Simulation summary

rev-vdW-DF2 run on NH2 on Cl/Mo(110) at an Cl precoverage of 5.3 atoms/nm², cell cross-section 1.12 nm^2 finished: minimum adsorbate–surface N–Mo distance = 2.15 Å, r(N–H) within the adsorbate = 1.02 Å